Q: What does HSE06 give for interstitial Pd in zinc blende CdS (remark: a lower state may be missing; a further charge may be stable; a charge may not be stable; this method missed its lab check)?
A: The highest stable charge state is 2 e.

Task: estimate the r2SCAN with HSE06 band edges result for an Au substitutional on Al in ordered Sc0.125Al0.875N (Cm, No. 8) (alloy with ordered site occupancy, 2a crystallographic site with 4 adjacent nitrogen atoms, 1.91 Å away on average).
Answer: no-phonon line energy for electron trapping by the defect in charge state -1 2.68 eV, structural relaxation energy after a defect of charge -1 captures an electron 0.52 eV, average vibrational quantum for electron capture by a centre of charge -1 78 meV, lower limit of the Huang-Rhys parameter for electron capture at q = -1 6.6, classical NMP barrier (e⁻ capture, initial charge state -1) 2.27 eV and spectral width of the emission at T = 300 K (e⁻ capture, initial q = -1) 0.50 eV

Q: What does DD-r2SCAN give for a pair made of an Al substitutional on Ga and an O vacancy defect in β-Ga2O3 (C2/m, No. 12) (mean bond lengths 1.91 Å to the 3 Ga neighbours of the O site and 2.00 Å to the 6 O neighbours of the Ga site, net magnetization 1 μB at charge +1 and 0 μB at charge 0, metastable configuration of charge 0) (remark: one charge is never the lowest (negative U); the pair isn't bound at some charges; such values missed their lab check)?
A: The photon energy of vertical emission on electron capture at charge +1, if radiative is 0.52 eV and the vertical photoionisation energy for electron release from charge state 0 is 3.95 eV.

Task: estimate the rev-vdW-DF2 result for the reaction Ru(cymene)(chd)* + O* → Ru(cyclo[C(CH(CH2)(CH3))CHCHC(CH3)CHCH])(chd)* + OH* on Ru(10-15) precovered with 5.9 O per nm² (1.69 nm² cell, chd: 1,3-cyclohexadiene, cymene: p-cymene) (remark: this method missed its lab check on clean surfaces' barriers; the layer rearranges into a higher form than its reference, and a lower one may exist; an adsorbate's ring lies on the surface, and has nearly left its metal; an adsorbed state may be short-lived; it may split as it lands; the barrier may be far too high, as the path may not begin at the reactant's lowest pose; the search may have missed a lower arrangement of the layer).
Answer: ΔE‡ from the separately adsorbed reactants 1.73 eV

Q: What does B3LYP-D4/C-PCM give for the second transition state in the aqueous cleavage of the Zn-O bond of Zn(OH)(H2O)2-OSn(OH)3 (a cluster model of an oxide of In, Ga, Zn or Sn, such as IGZO or ITO) by HF with H3O⁺ (3 further explicit waters, etchant at 1 mol/L, its parts already together, a path on which the metal first binds the new group; at this point: H transfer)?
A: The absolute value of the imaginary frequency is 494 cm^-1.

Task: estimate the PBEsol result for vacancy-compensated Er-doped Pca2₁ HfO2, Er on 6.25% of cation sites and vacancies on 1.56% of O sites (uniform switching with polar-spacer interchange, (001) film, ε_biax = +2%, one quasirandom Hf30Er2O63 cell) (remark: the same calculation in r2SCAN+rVV10 missed its lab check; probably an upper bound; real films switch at far lower fields).
Answer: intrinsic E_c from the steepest slope of the path (forward) 31.4 MV/cm and intrinsic coercive field from max. dE/dP along the path, backward switching 35.4 MV/cm

Q: What does DD-PBE0 on HSE06 geometries give for a pair made of an Y substitutional on Al and a N vacancy defect in wurtzite AlN (charge -2, spin 1/2, about Cs symmetry, nucleus: Al with 3 N at 1.93 to 1.99 Å, 2.84 Å from the atom with the most spin, mean of 2 alike) (remark: the isotropic part lacks core polarization)?
A: The ²⁷Al Fermi contact coupling A_iso is 303 MHz and the ²⁷Al dipolar hyperfine coupling b (A_∥ = a_iso + 2b) is 16.2 MHz.

Q: What does r2SCAN+rVV10 give for a Pca2_1 Hf0.5Zr0.5O2 (011) slab in vacuum (8 cation layers) (polar axis along [001], Hf and Zr ordered in alternate layers, 1×2 supercell, OH⁻ and H⁺ adsorbed on the positive and negative faces respectively, 3 of each per 75 Å²) (remark: not checked against measurements; it may have no barrier to the lower form; only metastable)?
A: The average bond length of OH coordinated to 2 cations on the negatively polarized surface is 2.24 angstrom.

Task: estimate the r2SCAN result for Hf solute atom at the [001] symmetric tilt Σ5 (210) grain boundary in face-centred cubic Cu (area per solute atom of 0.86 nm²) (remark: this method missed its lab check).
Answer: minimum segregation energy over all sites, relative to a substitutional site in bulk Cu (negative if bound) -0.93 eV

Q: What does harmonic transition-state theory on r2SCAN+rVV10//rev-vdW-DF2 give for the reaction Hf(CH3O)(MeCp)2(CH3)(NH2)* + H* → Hf(CH3O)(MeCp)2(NH2)* + CH4* on Hf/N-terminated HfN(100) (remark: the same calculation in rev-vdW-DF2 missed its lab check on barriers; a lower path, on which other bonds change too, may exist; further bonds break past the saddle)?
A: The log₁₀(k_1/s⁻¹), forward step, per site with θ = 1 for each adsorbed reactant, T = 200 °C is -10.8, the log₁₀(k_1/s⁻¹), forward step, per site with θ = 1 for each adsorbed reactant, T = 300 °C is -6.6, the log₁₀(k_1/s⁻¹), forward step, per site with θ = 1 for each adsorbed reactant, T = 400 °C is -3.7 and the log10 k_b (s⁻¹ per site, unit coverages) at 300 °C is -13.0.

Task: estimate the r2SCAN+rVV10 on rev-vdW-DF2 geometries result for an ordered monolayer of the thiol C11H22S (R-SH → RS* + ½ H2, R = undec-10-enyl) on clean TiN(100) (surface density 4.48 molecules per nm², 2 in each cell) (remark: this kind of calculation missed its lab check; such changes were mostly too negative).
Answer: Φ_coated − Φ_uncoated 1.72 eV

Q: What does r2SCAN+rVV10 give for the band of the C-H stretch of CH3 bonded to N (one mode per cell) at the reacting site after the step Hf(NMe2)4 → Hf(NMe2)3* + NMe2* on clean GaN(10-10) slab (cell area 1.0 nm²) (remark: the product may have lower forms)?
A: The average length of the bonds undergoing the stretching vibration is 1.092 angstrom and the Cartesian IFC between the bonded atoms in the bond direction is 29.7 eV/Å².

Task: estimate the r2SCAN result for interstitial Co in Si2CN4 (Aea2, No. 41) (remark: this charge state isn't settled).
Answer: shortest Co–C bond length, q = -1 1.85 angstrom

Task: estimate the r2SCAN + Landauer transport result for Ru substituting for Sc at the Σ11 (113)[1-10] symmetric tilt grain boundary in L12 Al3Sc (0.9 solute atoms per nm²) (remark: this method missed its lab check on pure metals' clean boundaries; may not be converged).
Answer: excess specific resistance relative to the clean boundary 0 fΩ m², specific resistance (resistance × area) 1.74 fΩ m², mean electron reflectance 49.9 % and Landauer G/A 0.2868 ×10¹⁵ S/m²

Task: estimate the HSE06 on r2SCAN+rVV10 geometries result for antipolar orthorhombic (Pbca) Hf0.5Zr0.5O2 with Er on 6.25% of the cation sites and compensating vacancies on 1.56% of the O sites (clamped to the polar phase's (111) plane at -2% biaxial strain, in its own lowest orientation, one quasi-random Hf15Zr15Er2O63 cell) (remark: not checked against measurements; 4f levels left out).
Answer: computed band gap (counting any defect levels) 4.92 eV

Task: estimate the r2SCAN on HSE06 geometries result for a pair made of a F substitutional on O and a N substitutional on O in polar orthorhombic HfO2 (Pca2_1, No. 29) (charge +1, spin 1/2, on the O site with 3 Hf at a mean 2.10 Å and the O site with 3 Hf at a mean 2.10 Å, about C1 symmetry, nucleus: F with 3 Hf at 2.13 to 2.34 Å, part of the defect, 2.86 Å from the atom with the most spin) (remark: the electron may be partly the host's own; in a test radical the isotropic part was over 25% off the all-electron value).
Answer: isotropic part of the fluorine-19 hyperfine coupling -8.97 MHz and anisotropic ¹⁹F hyperfine constant b (A∥ = a + 2b) 1.56 MHz

Task: estimate the rev-vdW-DF2 result for the elementary step CH3C(O)2CC(O)O* + * → CH3C(O)O* + CC(O)O* on Rh(100).
Answer: TS bond distance of the cleaving C–C bond 2.06 angstrom, rigid-slab imaginary frequency at the first-order saddle point, given as a positive number 562 cm^-1, Q_ads^TS (Bader, net) -1.42 e and E_ZPE(TS) − E_ZPE(IS) -0.08 eV

Task: estimate the PW6B95-D3(BJ)//ωB97X-D3(BJ) result for the reactant complex (RC) for the ligand-exchange reaction WH2Cl3 + SiH4 → WH3Cl2 + SiH3Cl in the gas phase (doublet state) (remark: not checked against measurements; a structure keeps a stray imaginary mode; strong spin-orbit coupling is left out).
Answer: enthalpy relative to the separated reactants at 298 K -17.8 kJ mol⁻¹

Task: estimate the ωB97X-D3(BJ) result for the gas-phase oxidative addition of CH3OH to Ir(CH2CHCH2)(CO)3 to form IrH(CH2CHCH2)(CH3O)(CO)3.
Answer: molar reaction entropy Δ_rS at T = 298 K and p = 1 bar -156.4 J/(mol K) and zero-point energy correction to the reaction enthalpy -1.3 kJ mol⁻¹

Q: What does ωB97M-V/SMD//B3LYP-D4 give for the reaction of aqueous OH⁻ with Si(SiH3)3-Cl (a cluster model of Si after halogen etching) that breaks the Si-Cl bond (extra explicit H2O: 6, etchant: 1 mol/L, pathway: direct, no adduct) (remark: this method missed its lab check)?
A: The electronic energy of the entrance-channel complex relative to the separated-reactant asymptote is -34.4 kJ mol⁻¹ and the electronic energy ΔE of the product complex referenced to the free reactants is -144.4 kJ mol⁻¹.

Task: estimate the ωB97M-V/SMD//B3LYP-D4 result for the third intermediate in the aqueous cleavage of the Si-N bond of Si(NHSiH3)2(NH2)-NH2 (a cluster model of silicon nitride) by HO2⁻ (keeping its O-O bond) (3 further explicit waters, etchant at 1 mol/L, associative path; at this point: adduct).
Answer: bond order (Wiberg) of the Si–N linkage to the departing fragment 0.40, IAO charge on the central Si atom 1.69 e, IAO partial charge of the leaving nitrogen atom -0.77 e and Wiberg bond index of the newly formed Si–O bond 0.66

Q: What does r2SCAN give for Al on Si's site next to a vacancy of O in alpha-quartz SiO2 (P3221) (net spin 0 μB at charge +1 and 1 μB at charge 0, in a metastable form at charge 0) (remark: one charge is never the lowest (negative U); this method missed its lab check)?
A: The (0/+1) thermodynamic transition level above the valence band edge is 4.79 eV and the (0/+1) thermodynamic transition level below the conduction band edge is 1.82 eV.

Task: estimate the HSE06 on r2SCAN geometries result for an O atom (bonded to 2 Ga and 1 Zn; 2.81 Å from the defect) at interstitial H (charge -1; as H on metal; nearest metals Ga at 1.5 Å, Zn at 2.1 Å, Ga at 2.5 Å, Ga at 2.8 Å and Ga at 2.9 Å) in amorphous gallium zinc oxide with an atomic Ga:Zn ratio of 5:1 (remark: such values missed their lab check; a learned potential made the glass; usually not the lowest form at this charge).
Answer: C_Q(¹⁷O) 6.11 MHz

Task: estimate the rev-vdW-DF2 result for the band of the symmetric Si-C stretch of CH3 bonded to Si (mixed with the Si-C stretch of CH3 bonded to Mg and Si; one mode per cell) at the reacting site after the step SiMe3(NMe2) → SiMe3* + NMe2* on clean MgO(100) slab (cell area 1.4 nm²) (remark: not checked against measurements; the product may have lower forms).
Answer: out-of-plane IR intensity per cell 1.1 km/mol

Task: estimate the r2SCAN result for Al substituting for Co at the coincidence interface of B20 CoSi(001) with Ti-terminated TiN(111) (one solute atom per 1.15 nm², matched at 6:15 surface cells, rotated by 0°, TiN strained by 1.5% and -2.4%) (remark: this method missed its lab check; an idealized interface, with no sites tried inside the TiN; r2SCAN probably overstates its magnetism; the host has moments that may be an artifact; the interface was relaxed in a higher electronic state; the conductor would break within itself first).
Answer: Rice-Wang embrittlement energy per solute atom, signed negative for embrittlers and positive for cohesion enhancers, solute ending up on the TiN fracture surface 1.01 eV and areal change in work of separation caused by the solute (negative if embrittling), solute on the TiN fracture surface 0.14 J/m²

Task: estimate the r2SCAN result for a Zn atom (bonded to 4 O; 3.76 Å from the defect) at interstitial H (charge -1; as a hydroxyl; nearest metals Zn at 2.4 Å, Zn at 2.5 Å, Zn at 2.7 Å, Zn at 2.8 Å and Zn at 2.8 Å) in amorphous indium zinc oxide with an atomic In:Zn ratio of 1:5 (remark: not checked against measurements; a learned potential made the glass; it may ionize in a larger cell; metals trap two of the electrons, and in HSE06 such forms are almost never as stable as charge +1; without the cell's charged background, about 0.2 eV higher per unit of positive charge; with the core hole its sign may differ).
Answer: ΔE_B(Zn 1s, initial state) with respect to the pristine-film Zn average 0.04 eV and initial-state Zn 1s core-level binding energy shift relative to the same atom in the defect-free structure -0.01 eV

Task: estimate the PBEsol ΔSCF on HSE06 geometries result for a Si atom (bonded to 1 O at 1.77 Å, 2 Si at 2.42 to 2.43 Å and 1 Hf at 3.08 Å; 1.3 Å from the defect's centre; 0.1 Å into the Si from the interface) at an O vacancy (charge 0; 1.0 Å into the amorphous HfO2 from the interface) in a stack of HfO2/Si(001) stack (remark: atoms' shifts narrowly missed their lab check; one small model of the interface; the frozen core made Si's shifts 12% too large in test molecules).
Answer: Si 2p CLS vs. the average BE inside defect-free Si 0.76 eV, initial-state Si 2p CLS vs. the mean line of the defect-free Si interior 0.60 eV and screening contribution to the Si 2p binding-energy shift with respect to the average inside the silicon without the defect 0.16 eV

Q: What does DD-PBE0 on HSE06 geometries give for a pair made of an Y substitutional on Al and a Zn substitutional on Al in alpha-Al2O3 (charge +1, spin 1, about C1 symmetry, nucleus: O with 3 Al at 1.89 to 1.96 Å, 2.79 Å from the atom with the most spin)?
A: The a_iso(¹⁷O) is -29.9 MHz, the anisotropic part b of the ¹⁷O hyperfine interaction (A∥ = a_iso + 2b) is -56.9 MHz, the nuclear quadrupole coupling constant of ¹⁷O is -11.5 MHz and the net unpaired spin inside the atomic Voronoi polyhedron is 0.712 electrons.

Q: What does PBEsol give for perovskite BaTiO3 with 1 Ba replaced by Na and 1 Ti by Nb in a supercell of 8 formula units (R3m, one SQS, σ_ij = 0) (remark: not checked against measurements)?
A: The min. optical phonon freq. at Γ (40 atoms/cell, no NAC) is 92 cm^-1 and the frequency of the highest zone-center optical mode (40 atoms per cell, no LO/TO splitting) is 798 cm^-1.

Q: What does r2SCAN on HSE06 geometries give for Tc on In's site in bixbyite In2O3 (Ia-3) (charge +1, spin 3/2, on the In site with 6 O at a mean 2.18 Å, about S6 symmetry, nucleus: O with 4 In at 2.12 to 2.23 Å, 4.08 Å from the atom with the most spin, mean of 6 alike) (remark: in a test radical the isotropic part was over 25% off the all-electron value)?
A: The a_iso(¹⁷O) is -2.44 MHz and the anisotropic part b of the ¹⁷O hyperfine interaction (A∥ = a_iso + 2b) is -0.35 MHz.

Task: estimate the PBEsol result for a single W adatom at an A step (with a square microfacet) of Zr(0001) (remark: the same calculation in r2SCAN+rVV10 missed its lab check on metal adatoms; one such structure, met by chance).
Answer: adsorption energy relative to the gas-phase atom after incorporation into or restructuring of the surface -8.007 eV

Task: estimate the r2SCAN+rVV10 result for a perovskite BaZrO3 supercell of 8 formula units with 1 Zr vacancy and 2 O vacancies (unstressed, most stable arrangement identified, Pm space group) (remark: not checked against measurements).
Answer: average bond length at the Ba sites 2.924 angstrom, minimum first-shell bond length R_min of Ba 2.744 angstrom, effective coordination number of Ba 10.3, largest deviation of Ba from its ideal lattice site 0.31 angstrom, average bond length at the Zr sites 2.077 angstrom and minimum first-shell bond length R_min of Zr 1.869 angstrom